Computed values

| formula | space group | method | refractive index at 589 nm (E ⊥ c) | refractive index for 589 nm light polarised parallel to the c-axis |
|---|---|---|---|---|
| PbVO3 | P4mm | r²SCAN+U shifted to the HSE06 gap | 2.26 | 2.41 |